Calculated properties

With r2SCAN+rVV10, we obtain for a two-dimensional crystal of boron nitride (two monolayers stacked with a 180° twist, nitrogen above boron) an interlayer binding energy E_b of the two sheets of 0.317 J/m².
With PET-OMAD-S+D3(BJ) (machine-learned potential), we obtain for a two-dimensional crystal of BiSSbTe2 (two monolayers stacked with a 180° twist, tellurium above sulfur) an interlayer binding energy E_b of the two sheets of 0.650 J/m².
With r2SCAN+D3(BJ), we obtain for a two-dimensional crystal of GaInS2 (bilayer, parallel stacking, S over S) an interlayer binding energy E_b of the two sheets of 0.162 J/m².
With PBEsol+D3, we obtain for a two-dimensional crystal of Ga2SSe (parallel-stacked bilayer, S on top of Se) an interlayer binding energy E_b of the two sheets of 0.237 J/m².
With SevenNet-l3i5+D3(BJ) (machine-learned potential), we obtain for a two-dimensional crystal of Sb2SeTe2 (two monolayers stacked with a 180° twist, tellurium above selenium) an interlayer binding energy E_b of the two sheets of 0.210 J/m².
Calculations on a two-dimensional crystal of BiSbSe2Te (bilayer, parallel stacking, Se over Se) with PBE+D3(BJ) yield an interlayer binding energy E_b of the two sheets of 0.223 J/m².
Calculations on a sheet of SnS2 (two layers, parallel, S over Sn) with PBE+D3(BJ) yield an interlayer binding energy E_b of the two sheets of 0.282 J/m².
With LDA, we obtain for a two-dimensional crystal of gallium monoselenide (two monolayers stacked with a 180° twist, selenium over hollow sites) an interlayer binding energy E_b of the two sheets of 0.144 J/m².
Calculations on a two-dimensional crystal of Bi2Se2Te (bilayer, parallel stacking, Se over Se) with PET-OMat-S+D3(BJ) (machine-learned potential) yield an interlayer binding energy E_b of the two sheets of 0.178 J/m².
Calculations on a sheet of SbGaSe2S (two layers, turned 180°, Se over S) with PBE+D3(BJ) yield an interlayer binding energy E_b of the two sheets of 0.228 J/m².
With PBE+D3(BJ), we obtain for a two-dimensional crystal of AlInO3 (bilayer, one layer rotated by 180°, O directly above O) an interlayer binding energy E_b of the two sheets of 0.244 J/m².
Calculations on a two-dimensional crystal of calcium dichloride (bilayer, one layer rotated by 180°, Cl directly above Cl) with optB88-vdW yield an interlayer binding energy E_b of the two sheets of 0.151 J/m².
Calculations on a two-dimensional crystal of titanium(IV) selenide (bilayer, parallel stacking, Se over Se) with PBE+D3(BJ) yield an interlayer binding energy E_b of the two sheets of 0.343 J/m².
With PBE+D3(BJ), we obtain for a two-dimensional crystal of tungsten(IV) sulfide (two monolayers stacked with a 180° twist, sulfur over hollow sites) an interlayer binding energy E_b of the two sheets of 0.488 J/m².
Calculations on a two-dimensional crystal of platinum(IV) selenide (two stacked monolayers, same orientation, selenium above deeper-lying selenium) with SevenNet-0+D3(BJ) (machine-learned potential) yield an interlayer binding energy E_b of the two sheets of 0.663 J/m².
With r2SCAN+D3(BJ), we obtain for a two-dimensional crystal of Ga2SeTe (bilayer, 0° twist, Te at the hollow site) an interlayer binding energy E_b of the two sheets of 0.252 J/m².